crystal & space group & system & functional & remark & result \\
\hline
cubic ordered CoGa0.5Al0.5(110) surface & Fm-3m & 6.0 Å film & DFT-PBEsol & - & density of states N(E) averaged over approximately E_F ± 0.2 eV 0.930 states/eV per atom \\
tetragonal Nb4Mo intermetallic & I4/m & - & DFT-HSE06 & doubtful: it includes the strain energy of another functional's geometry & formation energy -0.06 eV/atom \\